When LiCaAlF6 [P-31m, No. 162] is calculated with WC (remark: doubtful: it includes the strain energy of another functional's geometry), the energy relative to the P-31c order is 322.6 meV/atom.